Compound  System  Theory  ECN(La)  Average bond length of La [Å]  ECN(Hf)  Average bond length of Hf [Å]  ECN(O)  Average bond length of O [Å]
non-polar orthorhombic (Pbcn) HfO2 with La on 6.25% of the cation sites and compensating vacancies on 1.56% of the O sites  clamped to the polar phase's (001) plane at -1% biaxial strain, in its own lowest orientation, one quasi-random Hf30La2O63 cell  r2SCAN+rVV10  6.1  2.387  5.7  2.082  2.8  2.088